First-principles data

## bare Ru(0001) vs. a-HfO2 (6.7 OH/nm²), initial uptake of bis(cyclopentadienyl)dimethylhafnium with no inhibitor, precursor partial pressure 10 Pa
transition-state theory on optB88-vdW//r2SCAN+rVV10 (no better than guessing on published processes) results
remark: r2SCAN+rVV10 missed its lab check on sticking probabilities; first steps on ideal surfaces, not a film's selectivity; one patch of a glass that a learned potential made; the limits are for a further step that takes 1 s or no time; this approach missed its lab check on selectivity; uptake on Ru(0001) may be too high
lower bound on log10(r_uptake on Ru(0001) / r_uptake on HfO2) at 150 °C: 0.0
upper limit of log10 of the uptake rate on Ru(0001) over that on HfO2 at 150 °C: 1.5